{"compound": "a (111) superlattice of perovskite SrTiO3 and BaZrO3", "system": "1 and 1 cation planes in turn, stress-free, space group P1, pseudocubic axes a ≤ b ≤ c, single domain at 0 K and fixed strain", "method": "LDA", "remark": "the same calculation in r2SCAN+rVV10 missed its lab check; its symmetry isn't settled; omits the quantum motion that keeps real SrTiO3 non-polar", "cross-plane relative permittivity εr between applied fields of ±1 MV/cm": 90.1, "ΔP at 1 MV/cm normal to the layers, stiffer sense [μC/cm2]": 7.72, "dielectric energy density at 1 MV/cm normal to the layers, stiffer field direction [J/cm³]": 3.57, "polarization induced by 1 MV/cm normal to the layers, in the softer sense [μC/cm2]": 8.06, "dielectric energy density at 1 MV/cm normal to the layers, softer field direction [J/cm³]": 3.55}
{"compound": "clean Mo(110) surface", "system": "band of the antisymmetric stretch of H bonded to Mo and Si (mixed with the symmetric stretch of H bonded to Mo and Si; 2 modes per cell) at the reacting site after the step SiH2Cl2 → SiH2Cl* + Cl*, computational cell 1.1 nm² in area", "method": "r²SCAN+rVV10", "remark": "such values missed their lab check in r2SCAN+rVV10; the product may have lower forms", "intensity-weighted centroid of the harmonic frequencies [1/cm]": 968, "harmonic freq. (deuterated, H → D) [1/cm]": 696}
{"compound": "gaseous GaH2(NMe2)", "system": "name: (dimethylamido)dihydridogallium", "method": "G0W0@ωB97X-D3(BJ)//ωB97X-D3(BJ)", "remark": "not checked against measurements", "binding energy of occupied level 8 counted down from the HOMO, degenerate levels counted once [eV]": 15.5, "binding energy of occupied level 9 counted down from the HOMO, degenerate levels counted once [eV]": 16.5, "binding energy of occupied level 10 counted down from the HOMO, degenerate levels counted once [eV]": 20.2, "binding energy of occupied level 11 counted down from the HOMO, degenerate levels counted once [eV]": 22.9, "binding energy of occupied level 12 counted down from the HOMO, degenerate levels counted once [eV]": 25.9, "binding energy of occupied level 13 counted down from the HOMO, degenerate levels counted once [eV]": 27.6}
{"compound": "Si dangling bond bonded to two Si atoms and one Ge atom near the interface of a HfO₂/SiO₂ gate stack on strained Si₀.₇₅Ge₀.₂₅(001), Si₀.₇₅Ge₀.₂₅ at the in-plane lattice constant of Si", "system": "0.4 Å into the Si0.75Ge0.25 from interface 1, the upper (001) face of Si0.75Ge0.25 against SiO2, total charge 0, reaction: Si• + H2 → Si-H + H", "method": "r²SCAN+rVV10", "remark": "one path at one site in one model; the same calculation in HSE06 missed its lab check", "ΔE_rxn (separated reactants → separated products) [eV]": 1.18}
{"compound": "amorphous In-Ga oxide (In:Ga = 2:1)", "system": "O atom (neighbours Ga at 2.01 Å (which has 6 O), In at 2.07 Å (6 O), In at 2.11 Å (6 O)), defect-free, quenched sample 3, 1 eV broadening, energy scale calibrated to ZnO's measured peak", "method": "r²SCAN with a full core hole", "remark": "such values missed their lab check; a learned potential made the glass", "X-ray absorption onset E_onset at the O K edge (0.25 Mb criterion) [eV]": 531.18, "centroid energy of the O K-edge absorption spectrum between 528 and 548 eV [eV]": 538.44, "X-ray absorption peak energy Ep (O K edge, 1st of 2 peaks) [eV]": 533.4, "hν at the 2nd of 2 O K-edge absorption maxima [eV]": 539.6}
{"compound": "amorphous In-Zn mixed oxide with a molar In-to-Zn ratio of 1:1", "system": "In atom (bonded to 6 O; 3.56 Å from the defect) at an O vacancy holding two H (charge +2; as one H on metal and a hydroxyl; the missing O was bonded to 2 In and 2 Zn; nearest metals Zn at 1.9 Å, In at 2.1 Å, Zn at 2.6 Å, In at 3.0 Å and In at 3.6 Å)", "method": "LAK on r²SCAN geometries", "remark": "such values missed their lab check, which had only other elements; a learned potential made the glass", "¹¹⁵In NQCC (C_Q) [MHz]": -272}
{"compound": "β-Si₃N₄(0001) slab with 6.0 NH₂ and 6.0 NH surface sites per nm²", "system": "reaction N-Ti(NMe2)3* + N2H4 → N-Ti(NMe2)2(NHNH2)* + HNMe2 (co-reactant's ligand exchange; following N-H* + Ti(NMe2)4 → N-Ti(NMe2)3* + HNMe2; the grafted Ti is bonded to one NH of the surface), simulation box cross-sectional area: 1.50 nm2", "method": "r²SCAN+rVV10", "length of the new titanium–nitrogen bond in the reaction product [angstrom]": 1.91}
{"compound": "amorphous mixed oxide of indium, gallium and zinc in the atomic proportions 1:3:2", "system": "Ga atom (bonded to 4 O at 1.87 to 1.92 Å), quenched structure 8, no defects", "method": "r2SCAN", "remark": "such values missed their lab check; a learned potential made the glass", "C_Q (e²qQ/h) of ⁷¹Ga [MHz]": 40.1, "ηQ": 0.36}